First-principles data

According to DFT-HSE06, the Zr_Hf-Y_Hf associate in baddeleyite-type hafnia (charge 0, spin 1/2, about C1 symmetry, nucleus: Hf with 7 O at 2.04 to 2.21 Å, 2.14 Å from the atom with the most spin) has a site spin magnetisation (Voronoi-cell integration) of -0.014 electrons, a spin-up minus spin-down s occupation in the atom's PAW sphere of -0.001 electrons, a net p-electron spin within the atom's projector augmented-wave sphere of -0.001 electrons and a d contribution to the site's PAW-sphere spin magnetisation of -0.014 electrons.

At the DFT-r2SCAN level, interstitial O at the Sb core of the 30° Shockley partial in GaSb (F-43m) (Burgers vector 1/6⟨112⟩, line along ⟨110⟩, glide plane (111), core structure: glide set, with its core atoms paired along the line, one defect per 17.3 Å of line) shows a distance between O and its closest neighboring atom at the core, charge 0 of 1.83 Å, a Löwdin Q(O), core site, charge state 0 of -0.78 e, a distance r from the core center, most stable site, charge state 0 of 2.5 Å and a ΔV/V (Voronoi) of its most favorable site in the clean core (q = 0) of 3.4 %.

According to ωB97M-V/SMD//B3LYP-D4, the aqueous cleavage of the Si-O bond of Si(OH)2-O in the ring Si(OH)2O(Si(OH)2O) (a cluster model of strained SiO2) by HF with H3O⁺ (1 M pre-complexed etchant, +3 explicit H2O, associative route) (remark: this method missed its lab check; no saddle was found, so a constrained structure stands in for it; in ωB97M-V/SMD it lies below a neighboring minimum, so is no barrier from that side) has a Gibbs free energy change ΔG on going from the separated reactants to the second TS (Si–O scission) at 25 °C of -13.4 kJ/mol.

According to DFT-r2SCAN, Co diffusion along the (10-13)[1-210] symmetric tilt grain boundary in hcp Ru (remark: this method missed its lab check) has a migration barrier of the Co_Ru–V_Ru complex in the [1-210] direction of 1.12 eV, a migration barrier of the Co_Ru–V_Ru complex in the [30-3-2] direction of 2.70 eV, an energy barrier for Co interstitial or interstitialcy migration along [1-210] of 2.10 eV and an energy barrier for Co interstitial or interstitialcy migration along [30-3-2] of 3.22 eV.

According to r2SCAN on r2SCAN+rVV10 geometries, a C atom (in C2H6N; bonded to 3 H and N; one of 2 alike) of the adsorbed product of the step W(NtBu)2(NMe2)2 → W(NtBu)2(NMe2)* + NMe2* on bare TiN(100) (coverage 0.86 per nm²) (remark: the product may have lower forms; the hole is probably overscreened in this small cell) has a QTAIM charge of C in the presence of the core hole, including the hole's charge of -0.76 e and an adsorbate's uptake of Bader electrons in response to core ionisation (overstates the charge transfer) of 0.62.

According to rev-vdW-DF2//r2SCAN+rVV10, diamond(111), with one H on each top C atom, after replacing 4.6 H per nm² by F (0.88 nm² surface cell) (remark: r2SCAN+rVV10 missed its lab check on level shifts) has a change in vacuum level on surface modification, aligned to the potential in the slab interior of 1.24 eV.

According to DFT (LDA), perovskite NaTaO3 ((110) film at -2% biaxial strain, space group Pnma) (remark: not checked against measurements) has a theoretical band gap Eg of 2.85 eV.

At the LAK on r2SCAN geometries level, InAs (F-43m) with F on 3.12% of the As sites (5.6×10²⁰ cm⁻³) (periodic array of neutral dopants, at the undoped r2SCAN+rVV10 lattice, site symmetry mm2, no spin-orbit coupling) (remark: not checked against measurements) shows a theoretical band gap of the pristine host of 0.593 eV.